Calculated properties

* shorted FeCAP made of (001)-oriented Pca21 Hf₀.₅Zr₀.₅O₂ and Mo(110) electrodes, 8 cation planes thick, ordered alloy, bcc Mo strained to fit the film, abrupt single-domain model, polarization counted from cubic fluorite, with Sc in place of all the outermost cations and 1/2 O removed for each outermost cation at its top interface, at the bottom electrode: PBEsol with a finer k-mesh on r2SCAN+rVV10 geometries (remark: the same calculation in r2SCAN+rVV10 missed its lab check; includes any change in the interface's bonding) electron barrier change ΔΦn upon polarization switching (away from the electrode minus toward it) 0.00 eV
* shorted FeCAP made of (001)-oriented Pca21 ZrO₂ and W(110) electrodes, 8 cation planes thick, bcc W strained to fit the film, abrupt single-domain model, polarization counted from cubic fluorite, with 1/2 N added for each outermost cation at its top interface, at the top electrode: LDA on r2SCAN+rVV10 geometries (remark: the same calculation in r2SCAN+rVV10 missed its lab check; includes any change in the interface's bonding) electron barrier change ΔΦn upon polarization switching (away from the electrode minus toward it) 0.01 eV
* polar Pca2_1 Hf₀.₅Zr₀.₅O₂(001) slab between the N faces of two TiN(111) electrodes shorted together, 8 cation planes thick, ordered alloy, rock-salt TiN strained to fit the film, abrupt single-domain model, polarization counted from cubic fluorite, with 1/2 O removed for each outermost cation at its top interface, at the bottom electrode: RPBE on r2SCAN+rVV10 geometries (remark: the same calculation in r2SCAN+rVV10 missed its lab check; an electrode reconstructed; includes any change in the interface's bonding) electron barrier change ΔΦn upon polarization switching (away from the electrode minus toward it) -1.72 eV